Computed values

4H-SiC (P63mc) with Sn on 2.78% of the Si sites (1.3×10²¹ cm⁻³) (periodic array of neutral dopants, site beside 4 C (hexagonal), at the undoped r2SCAN lattice, site symmetry 3m) was studied in DFT (r2SCAN) (remark: not checked against measurements; another form is close in energy, and other methods may prefer it), where its ⟨d_NN⟩ around Sn equals 2.079 Å, its d_min(Sn–NN) equals 2.076 Å, its maximum nearest-neighbor (NN) distance d_max of Sn equals 2.090 Å, its magnitude of the Sn off-centring from the lattice site equals 0.01 Å, its average first-nearest-neighbor (1NN) distance at the host site prior to substitution equals 1.888 Å and its average relative change in lattice parameter for an unconstrained cell equals 0.445 %.